DFT results

formula	system	theory	remark	result
ferroelectric orthorhombic (Pca2_1) Hf0.5Zr0.5O2(111) sandwiched between short-circuited Pt(111) electrodes	6 cation planes thick, ordered alloy, fcc Pt strained to fit the film, abrupt single-domain model, polarization counted from cubic fluorite, with Nb in place of all the outermost cations and 1/2 O added for each outermost cation at its top interface, polarized away from the top interface	PBEsol on r2SCAN+rVV10 geometries	not checked against measurements; an electrode reconstructed	E_z in the film (+z along the out-of-plane polarization) 2.6 MV/cm
ferroelectric Pca2_1 Hf0.5Zr0.5O2(001) film sandwiched between Mo(110) electrodes under short-circuit conditions	8 cation planes thick, ordered alloy, bcc Mo strained to fit the film, abrupt single-domain model, polarization counted from cubic fluorite, with Ti in place of all the outermost cations at its top interface, polarized toward the top interface	RPBE on r2SCAN+rVV10 geometries	not checked against measurements	E_z in the film (+z along the out-of-plane polarization) 2.9 MV/cm
a shorted capacitor of polar (Pca21) Hf0.5Zr0.5O2 (001) between Ta(001) electrodes	8 cation planes thick, ordered alloy, bcc Ta strained to fit the film, abrupt single-domain model, polarization counted from cubic fluorite	RPBE on r2SCAN+rVV10 geometries	not checked against measurements	E_z in the film (+z along the out-of-plane polarization) -1.4 MV/cm
VN/Zn0.67Mg0.33O/VN stack in short circuit ((0001)-oriented wurtzite film, N-terminated (111) electrodes)	8 cation layers thick, ordered alloy with minority cations in zigzag chains, rock-salt VN strained to match the film, abrupt interfaces, single domain	RPBE on r2SCAN+rVV10 geometries	not checked against measurements; an electrode reconstructed; a band edge may be pinned at the Fermi level	E_z in the film (+z along the out-of-plane polarization) 2.2 MV/cm
TaC/Al0.75Y0.25N/TaC stack in short circuit ((0001)-oriented wurtzite film, Ta-terminated (111) electrodes)	8 cation layers thick, ordered alloy with minority cations in zigzag chains, rock-salt TaC strained to match the film, abrupt interfaces, single domain	PBEsol on r2SCAN+rVV10 geometries	not checked against measurements; the electrode is strained by up to 6.2%	E_z in the film (+z along the out-of-plane polarization) 1.3 MV/cm
a shorted capacitor of tetragonal (P4mm) BaTiO3 (001) between Cr(001) electrodes	17 cation planes thick, ending in TiO2, bcc Cr strained to fit the film, abrupt single-domain model	PBEsol in Quantum ESPRESSO on r2SCAN+rVV10 geometries	not checked against measurements; sensitive to spin; carriers spilled into the film in r2SCAN+rVV10, so barriers and fields reflect a pinned band edge, not the interface	E_z in the film (+z along the out-of-plane polarization) -1.8 MV/cm
a shorted capacitor of polar (Pca21) Hf0.5Zr0.5O2 (001) between W(110) electrodes	8 cation planes thick, ordered alloy, bcc W strained to fit the film, abrupt single-domain model, polarization counted from cubic fluorite, with Mo in place of all the outermost cations and 1 O added for each outermost cation at its top interface, polarized toward the top interface	LDA on r2SCAN+rVV10 geometries	not checked against measurements	E_z in the film (+z along the out-of-plane polarization) 3.3 MV/cm
(0001)-oriented wurtzite-type Zn0.67Mg0.33O between Zr(0001) electrodes at zero bias	single-domain film 8 cation planes thick, less abundant cation ordered in zigzag chains, hexagonal close-packed zirconium strained to match the film	LDA on r2SCAN+rVV10 geometries	not checked against measurements; an interface reacted; carriers spilled into the film in r2SCAN+rVV10, so barriers and fields reflect a pinned band edge, not the interface	E_z in the film (+z along the out-of-plane polarization) 4.0 MV/cm
ferroelectric Pca2_1 Hf0.5Zr0.5O2(111) film sandwiched between Ru(0001) electrodes under short-circuit conditions	6 cation planes thick, ordered alloy, hcp Ru strained to fit the film, abrupt single-domain model, polarization counted from cubic fluorite, with V in place of all the outermost cations and 1/2 O added for each outermost cation at its top interface, polarized away from the top interface	r2SCAN+rVV10	not checked against measurements; sensitive to spin	E_z in the film (+z along the out-of-plane polarization) 0.2 MV/cm
(0001)-oriented wurtzite Al0.67Sc0.33N between shorted (110)-oriented molybdenum electrodes	8 cation planes thick, ordered alloy with zigzag chains of the rarer cation, bcc Mo strained to fit the film, abrupt single-domain model, with Ta in place of the metal of the electrode's first plane at its top interface, polarized toward the top interface	RPBE on r2SCAN+rVV10 geometries	not checked against measurements	E_z in the film (+z along the out-of-plane polarization) 2.2 MV/cm
short-circuited ZrB2(0001)/HfO2(001)/ZrB2(0001) capacitor with a polar Pca2_1 film and B-terminated electrodes	single-domain film of 8 cation layers, sharp interfaces, ZrB2 (AlB2 structure) strained to the film lattice, P relative to cubic fluorite	r2SCAN+rVV10	not checked against measurements	E_z in the film (+z along the out-of-plane polarization) 6.6 MV/cm
a shorted capacitor of wurtzite Al0.67Sc0.33N (0001) between Pt(111) electrodes	8 cation planes thick, ordered alloy with zigzag chains of the rarer cation, fcc Pt strained to fit the film, abrupt single-domain model, with 1 N removed and 1 O added for each outermost cation at its top interface, polarized toward the top interface	LDA on r2SCAN+rVV10 geometries	not checked against measurements; a band edge is near the Fermi level in r2SCAN+rVV10, so carriers may spill into the film	E_z in the film (+z along the out-of-plane polarization) -8.6 MV/cm
short-circuited TiN(111)/Hf0.5Zr0.5O2(001)/TiN(111) capacitor with a polar Pca2_1 film and N-terminated electrodes	8 cation planes thick, ordered alloy, rock-salt TiN strained to fit the film, abrupt single-domain model, polarization counted from cubic fluorite, with 1/2 O added and 1/2 H added for each outermost cation at its top interface, polarized away from the top interface	RPBE on r2SCAN+rVV10 geometries	not checked against measurements; an electrode reconstructed	E_z in the film (+z along the out-of-plane polarization) 6.0 MV/cm
a shorted capacitor of polar (Pca21) HfO2 (001) between N-ended TaN(111) electrodes	8 cation planes thick, rock-salt TaN strained to fit the film, abrupt single-domain model, polarization counted from cubic fluorite	r2SCAN+rVV10	not checked against measurements; an electrode reconstructed	E_z in the film (+z along the out-of-plane polarization) 11.7 MV/cm
short-circuited NbN(111)/Hf0.5Zr0.5O2(001)/NbN(111) capacitor with a polar Pca2_1 film and N-terminated electrodes	8 cation monolayers, chemically ordered, rocksalt NbN epitaxially strained to the ferroelectric, atomically sharp interfaces, monodomain, P referenced to the Fm-3m fluorite phase	LDA on r2SCAN+rVV10 geometries	not checked against measurements; an electrode reconstructed	E_z in the film (+z along the out-of-plane polarization) 9.3 MV/cm
a shorted capacitor of polar (Pca21) Hf0.5Zr0.5O2 (111) between Ir(111) electrodes	6 cation planes thick, ordered alloy, fcc Ir strained to fit the film, abrupt single-domain model, polarization counted from cubic fluorite, with 1/2 F added for each outermost cation at its top interface, polarized away from the top interface	RPBE on r2SCAN+rVV10 geometries	not checked against measurements	E_z in the film (+z along the out-of-plane polarization) -0.1 MV/cm
short-circuited TiN(111)/ZrO2(001)/TiN(111) capacitor with a polar Pca2_1 film and Ti-terminated electrodes	8 cation planes thick, rock-salt TiN strained to fit the film, abrupt single-domain model, polarization counted from cubic fluorite, with 1/2 H added for each outermost cation at its top interface, polarized away from the top interface	LDA on r2SCAN+rVV10 geometries	not checked against measurements; a band edge is near the Fermi level in r2SCAN+rVV10, so carriers may spill into the film	E_z in the film (+z along the out-of-plane polarization) -1.8 MV/cm
shorted MIM capacitor with Ru(0001) electrodes and a tetragonal (P42/nmc) HfO2(100) dielectric	8 cation planes thick, clamped to the polar phase's lattice, pseudocubic indices, fourfold axis in the plane along the polar phase's long axis, hcp Ru strained to fit the film, abrupt single-domain model	LDA on r2SCAN+rVV10 geometries	not checked against measurements; the electrode is strained by up to 6.4%; the film's middle turned polar	abs(E_z) in the film 2.2 MV/cm
a shorted capacitor of polar (Pca21) HfO2 (001) between Ti-ended TiN(111) electrodes	8 cation planes thick, rock-salt TiN strained to fit the film, abrupt single-domain model, polarization counted from cubic fluorite, with 1 O added for each outermost cation at its top interface, polarized away from the top interface	r2SCAN+rVV10	not checked against measurements	E_z in the film (+z along the out-of-plane polarization) -1.4 MV/cm
a shorted capacitor of polar (Pca21) Hf0.5Zr0.5O2 (001) between O-ended IrO2(100) electrodes	8 cation planes thick, ordered alloy, rutile IrO2 strained to fit the film, abrupt single-domain model, polarization counted from cubic fluorite, with 1/2 O added for each outermost cation at its top interface, polarized toward the top interface, reached by spontaneous reversal from the opposite polarity	r2SCAN+rVV10	not checked against measurements	E_z in the film (+z along the out-of-plane polarization) -5.8 MV/cm
shorted capacitor of tetragonal (P4mm) PbTiO3 (001) on SrO-ended SrRuO3(001) and under Al(001)	17 cation planes, TiO2-terminated, cubic perovskite SrRuO3 and fcc Al electrodes strained to the film, abrupt single-domain model, P down, away from the top interface	TASK on r2SCAN+rVV10 geometries	not checked against measurements; an electrode reconstructed; carriers spilled into the film in r2SCAN+rVV10, so barriers and fields reflect a pinned band edge, not the interface	E_z in the film (+z along the out-of-plane polarization) -0.1 MV/cm
short-circuited capacitor of tetragonal P4mm KNbO3(001) with Rh-terminated RhAl(001) electrodes	16 cation planes thick, ending in NbO2 below and KO above, CsCl-type RhAl strained to fit the film, abrupt single-domain model, polarized toward the top interface, reached by spontaneous reversal from the opposite polarity	TASK on r2SCAN+rVV10 geometries	not checked against measurements; the electrode is strained by up to 5.6%; sensitive to the k-mesh; carriers spilled into the film in r2SCAN+rVV10, so barriers and fields reflect a pinned band edge, not the interface	E_z in the film (+z along the out-of-plane polarization) -1.1 MV/cm
(001)-oriented LaNiO3/P4mm-PbZr0.5Ti0.5O3/LaNiO3 heterostructure with LaO-terminated electrodes under short-circuit boundary conditions	17 metal-cation planes, (Zr,Ti)O2-ended, ordered alloy, cubic perovskite LaNiO3 coherently strained to the film, abrupt and single-domain	LDA on r2SCAN+rVV10 geometries	not checked against measurements; the electrode is strained by up to 5.1%; sensitive to spin; carriers spilled into the film in r2SCAN+rVV10, so barriers and fields reflect a pinned band edge, not the interface	E_z in the film (+z along the out-of-plane polarization) -5.0 MV/cm
VN/GaN/VN stack in short circuit ((0001)-oriented wurtzite film, V-terminated (111) electrodes)	t = 8 cation layers, B1 VN strain-matched to the film, single-domain state	PBEsol on r2SCAN+rVV10 geometries	not checked against measurements; an interface reacted; carriers spilled into the film in r2SCAN+rVV10, so barriers and fields reflect a pinned band edge, not the interface	E_z in the film (+z along the out-of-plane polarization) 11.0 MV/cm
a shorted capacitor of polar (Pca21) Hf0.5Zr0.5O2 (001) on Ti-ended TiN(111) and under Au(111)	8 cation planes thick, ordered alloy, rock-salt TiN and fcc Au strained to fit the film, abrupt single-domain model, polarization counted from cubic fluorite, polarized toward the top interface	r2SCAN+rVV10	not checked against measurements; an electrode reconstructed	E_z in the film (+z along the out-of-plane polarization) 12.6 MV/cm
MFM capacitor at 0 V (ferroelectric: Pca21 Hf0.5Zr0.5O2 (001), both electrodes: Si-terminated CoSi2 (001))	8 cation planes thick, ordered alloy, fluorite-type CoSi2 strained to fit the film, abrupt single-domain model, polarization counted from cubic fluorite, with 1/2 O added for each outermost cation at its top interface, polarized away from the top interface	RPBE on r2SCAN+rVV10 geometries	not checked against measurements; the electrode is strained by up to 5.1%	E_z in the film (+z along the out-of-plane polarization) -4.3 MV/cm
ferroelectric orthorhombic (Pca2_1) Hf0.5Zr0.5O2(111) sandwiched between short-circuited Rh(111) electrodes	6 cation planes thick, ordered alloy, fcc Rh strained to fit the film, abrupt single-domain model, polarization counted from cubic fluorite, with 1/2 F added for each outermost cation at its top interface, polarized away from the top interface	RPBE on r2SCAN+rVV10 geometries	not checked against measurements	E_z in the film (+z along the out-of-plane polarization) 0.6 MV/cm
ferroelectric Pca2_1 HfO2(001) film sandwiched between Mo(110) electrodes under short-circuit conditions	8 cation planes thick, bcc Mo strained to fit the film, abrupt single-domain model, polarization counted from cubic fluorite, with 1/2 O removed for each outermost cation at its top interface, polarized away from the top interface	PBEsol on r2SCAN+rVV10 geometries	not checked against measurements	E_z in the film (+z along the out-of-plane polarization) 4.2 MV/cm
a shorted capacitor of polar (Pca21) ZrO2 (111) between Ru(0001) electrodes	6 cation planes thick, hcp Ru strained to fit the film, abrupt single-domain model, polarization counted from cubic fluorite, with 1/2 O removed for each outermost cation at its top interface, polarized away from the top interface	PBEsol on r2SCAN+rVV10 geometries	not checked against measurements	E_z in the film (+z along the out-of-plane polarization) 2.4 MV/cm
shorted capacitor of tetragonal (P42/nmc) Hf0.5Zr0.5O2 (100) between O-ended RuO2(100) electrodes	8 cation planes thick, ordered alloy, clamped to the polar phase's lattice, pseudocubic indices, fourfold axis in the plane along the polar phase's long axis, rutile RuO2 strained to fit the film, abrupt single-domain model	TASK on r2SCAN+rVV10 geometries	not checked against measurements; an electrode reconstructed	abs(E_z) in the film 0.2 MV/cm
ferroelectric Pca2_1 ZrO2(001) film sandwiched between W(110) electrodes under short-circuit conditions	8 cation planes thick, bcc W strained to fit the film, abrupt single-domain model, polarization counted from cubic fluorite, with 1/2 O removed and 1/2 N added for each outermost cation at its top interface, polarized away from the top interface	RPBE on r2SCAN+rVV10 geometries	not checked against measurements	E_z in the film (+z along the out-of-plane polarization) 2.4 MV/cm
(001)-oriented ferroelectric KNbO3 film (P4mm) sandwiched between short-circuited TiN(001) electrodes	16 cation planes thick, ending in NbO2 below and KO above, rock-salt TiN strained to fit the film, started as one domain, polarized away from the top interface	RPBE on r2SCAN+rVV10 geometries	not checked against measurements; the electrode is strained by up to 6.0%; sensitive to the k-mesh; carriers spilled into the film in r2SCAN+rVV10, so barriers and fields reflect a pinned band edge, not the interface	E_z in the film (+z along the out-of-plane polarization) 0.3 MV/cm